Simulation summary

formula & symmetry & case & theory & remark & net spin moment [μB/atom] \\
\hline
BaCu$_{3}$O$_{4}$ & No. 65 & - & PBEsol+SOC & - & 0.1 \\
MgMnO$_{3}$ & No. 148 & - & HSE06 hybrid DFT & not the ground state & 0.6 \\
Fe$_{2}$CoIr$_{6}$ & No. 162 & +1.5% biaxial strain in the (0001) plane & PBEsol+SOC & - & 0.7 \\
La$_{3}$YCo$_{4}$ & No. 44 & - & DFT (PBEsol) & - & 0.3 \\
DyPtSi$_{3}$ & No. 107 & - & DFT (PBEsol) & - & 0.9 \\
MnRhPtZn & No. 216 & - & r2SCAN meta-GGA & - & 1.1 \\
Ba$_{2}$Cu$_{2}$CoO$_{2}$S$_{2}$ & No. 139 & - & HSE06 hybrid DFT & - & 0.3 \\
Au$_{2}$CrO$_{2}$ & No. 164 & on the lattice of Ag2CrO2 & r2SCAN meta-GGA & - & 0.5 \\
CoPdAs & F-43m & on the lattice of RuPdAs & r2SCAN meta-GGA & - & 0.4 \\
Zr$_{8}$Fe$_{3}$Ge & No. 89 & - & DFT (PBEsol) & - & 0.1 \\
NiO & R-3m & - & r2SCAN+SOC & - & 0.0 \\
Mg2MnHgTe4 & P3m1 & - & r2SCAN+rVV10 & not the ground state & 0.6 \\